* a-ZrO2-coated a-Al2O3, Zr atom (bonded to 6 O at 2.03 to 2.22 Å; 3.3 Å from the defect's centre; 3.7 Å into the amorphous ZrO2 from the interface) at an O vacancy (charge -2; 4.2 Å into the amorphous ZrO2 from the interface) in a stack: HSE06 (remark: one small model of the interface) intrinsic-atomic-orbital (IAO) charge of Zr (ground state) 1.32 e
* orthorhombic Hf0.5Zr0.5O2(100) slab supported on non-crystalline SiO2, Zr atom (bonded to 7 O at 1.99 to 2.71 Å; 6.9 Å from the defect's centre; 1.3 Å into the orthorhombic Hf0.5Zr0.5O2 from the interface) at interstitial H (charge +1; 1.0 Å into the amorphous SiO2 from the interface) in a stack: HSE06 (remark: one small model of the interface; the alloy is an ordered stand-in) intrinsic-atomic-orbital (IAO) charge of Zr (ground state) 1.65 e